Calculated properties

| crystal | space group | case | method | remark | result | experimental value |
|---|---|---|---|---|---|---|
| ordered Ga$_{0.125}$Al$_{0.875}$P$_{0.875}$As$_{0.125}$ | Cm | silicon at the aluminum position (Si$_{\mathrm{Al}}$) (site 5 of 7), 14.3% Si | r²SCAN | doubtful | theoretical maximum gap around the Fermi energy 1.099 eV | - |
| LaCoAl | Pbcm | Ir substituting for Co, 1 in 8 | MACE-MPA-0 (machine-learned potential) | - | energy of substitution -1.28 eV | - |
| chalcopyrite silver aluminum sulfide | I$\bar{4}$2d | hafnium at the silver position (Hf$_{\mathrm{Ag}}$), 1 in 8 | WC | doubtful: the moment doesn't fit the electron count, so bands are partly filled on this k-mesh | total magnetization of the cell 2.807 μB; maximum site-projected spin moment 1.461 μB | - |
| intermetallic ZrTiMoCu | F$\bar{4}$3m | neutral antisite copper on the zirconium sublattice (Cu$_{\mathrm{Zr}}$), 32-atom cell, from the pure elements | SevenNet-0 (machine-learned potential) | - | ΔE$_f$ 0.74 eV | - |
| NbVCu2Ge4 | P4mm | Ta substituting for V, 1 in 4 | HSE06 | doubtful: the cell isn't fully relaxed | D(E) averaged from about 0.4 eV below to about 0.4 eV above E$_F$ 0.186 states/eV per atom | - |
| intermetallic ZrAuCu$_4$ | F$\bar{4}$3m | neutral gold vacancy (V$_{\mathrm{Au}}$), 24-atom cell, from the pure elements | r2SCAN+SOC | - | ΔE$_f$ 2.79 eV | - |
| ordered La$_2$AsTe$_{0.5}$S$_{0.5}$ | Imma | neutral tellurium vacancy (V$_{\mathrm{Te}}$), 32-atom cell, from the pure elements | AM05 | doubtful: it includes the strain energy of another functional's geometry | ΔE$_f$ 3.94 eV | - |
| Ra2CdBi2 | Ibam | neutral Bi vacancy, 30-atom cell, from the pure elements | vdW-DF-cx | doubtful: it includes the strain energy of another functional's geometry | ΔE$_f$ 2.07 eV | - |
| CuZnAs | F-43m | (110) surface, 10.1 Å film | LDA | - | vacuum work function 5.03 eV | - |
| ordered Hf$_{0.5}$Zr$_{0.5}$S$_2$ | C2/m | isolated sheet, 2 layers | rVV10 | - | valence band maximum below the vacuum level 6.55 eV | - |
| Ni2SiO4 | Fd-3m | Ti substituting for Si, 1 in 4 | PBEsol | - | total magnetization of the cell 16 μB; maximum site-projected spin moment 1.561 μB | - |
| Ag$_2$ZnSnS$_2$Te$_2$ | Fmm2 | neutral antisite tin on the tellurium sublattice (Sn$_{\mathrm{Te}}$), 32-atom cell | CAM-B3LYP | - | theoretical maximum gap around the Fermi energy 2.908 eV; theoretical gap between the highest occupied and lowest unoccupied levels 2.908 eV | - |
| FeAl6 | Cmcm | Ga substituting for Al (site 2 of 3), 1 in 24 | LDA | - | D(E) averaged from about 0.4 eV below to about 0.4 eV above E$_F$ 0.344 states/eV per atom | - |
| CuC$_4$NH$_3$I | P$\bar{1}$ | silver at the copper position (Ag$_{\mathrm{Cu}}$), 1 in 4 | rev-vdW-DF2 | - | energy of substitution 0.16 eV | - |
| intermetallic MnCoNi$_2$Al$_4$ | P4/mmm | - | RPA@PBEsol | doubtful: it includes the strain energy of another functional's geometry | ΔH$_{mix}$ relative to MnNiAl$_2$ (P4/mmm) and CoNiAl$_2$ (P4/mmm) 19.81 meV atom⁻¹ | - |
| ordered ZnS$_{0.25}$Se$_{0.75}$ | P$\bar{4}$m2 | copper at the zinc position (Cu$_{\mathrm{Zn}}$) (next to 4 Se), 1 in 16 | DD-PBE0 | doubtful | total magnetization of the cell 1 μB; maximum site-projected spin moment 0.266 μB | - |
| CoAl5 | I4/mcm | - | PBEsol | - | D(E) averaged from about 0.4 eV below to about 0.4 eV above E$_F$ 0.340 states/eV per atom | - |
| Ba$_5$BiSbO$_2$ | Cm | - | HSE06 | - | volume 34.6 Å3/atom | - |
| cadmium zinc sulfide Cd$_2$ZnS$_3$ | Cc | - | PBEsol | - | volume 22.8 Å3/atom | - |
| ordered Mg$_{0.5}$Hg$_{0.5}$S | - | (010)-oriented film, about 9 Å thick (on the ordered crystal's own axes), with Cd for the outermost Hg | LDA | - | conduction band minimum below the vacuum level 4.62 eV | - |
| intermetallic Cr$_3$Pd$_2$ | - | (110)-oriented film, about 8 Å thick, with Ta for the outermost Cr | rev-vdW-DF2 | - | total magnetic moment per atom 0.04 μB per atom | - |
| intermetallic CaAgAl$_6$ | P4/mmm | - | r2SCAN+rVV10 | - | D(E) averaged from about 0.4 eV below to about 0.4 eV above E$_F$ 0.224 states/eV per atom | - |
| strontium copper oxide SrCu$_2$O$_3$ | Cmmm | fluorine at the oxygen position (F$_{\mathrm{O}}$) (3-fold site), 16.7% F | PBEsol | - | D(E) averaged from about 0.4 eV below to about 0.4 eV above E$_F$ 0.320 states/eV per atom | - |
| iridium rhodium copper silicide IrRhCuSi | F$\bar{4}$3m | neutral silicon vacancy (V$_{\mathrm{Si}}$), 32-atom cell, from the pure elements | HSE06 | doubtful: it includes the strain energy of another functional's geometry | ΔE$_f$ 4.83 eV | - |
| Ti4Nb3 | P21/m | neutral Ti-on-Nb antisite (site 1 of 3), 28-atom cell, Nb-rich | PBEsol | - | ΔE$_f$ 0.04 eV | - |
| potassium barium antimonide KBaSb | F$\bar{4}$3m | silicon at the antimony position (Si$_{\mathrm{Sb}}$), 1 in 8 | PBEsol | - | total magnetization of the cell 1 μB; maximum site-projected spin moment 0.473 μB | - |
| ordered In$_{0.2}$Ga$_{0.8}$P$_{0.8}$Sb$_{0.2}$ | Imm2 | - | r²SCAN | - | heat of formation -0.39 eV atom⁻¹ | - |
| lanthanum nickel titanium oxide La$_2$NiTiO$_6$ | R$\bar{3}$ | (11$\bar{2}$0)-oriented surface, 11.1 Å film | PBEsol | not the ground state | conduction band minimum below the vacuum level 4.23 eV | - |
| TaMo$_3$Se$_4$Te$_4$ | P1 | neutral selenium vacancy (V$_{\mathrm{Se}}$) (site 2 of 4), 24-atom cell, from the pure elements | r2SCAN+rVV10 | - | ΔE$_f$ 2.94 eV | - |
| lanthanum(III) telluride | Fddd | - | HSE06 | - | heat of formation -1.81 eV atom⁻¹ | La2Te3 (I-43d): formation enthalpy = -724 kJ/mol (298 K) |
| high-temperature barium metasilicate | - | germanium at the silicon position (Ge$_{\mathrm{Si}}$), 25% Ge | rev-vdW-DF2 | - | theoretical maximum gap around the Fermi energy 4.130 eV; theoretical gap between the highest occupied and lowest unoccupied levels 4.130 eV | - |
| BaPd2Ga | Pmmn | (100) surface, 8.7 Å film | r²SCAN | - | average nearest-neighbor distance 2.691 Å; film thickness t from the outermost nuclear positions 7.025 Å; shortest nearest-neighbor distance 2.498 Å | - |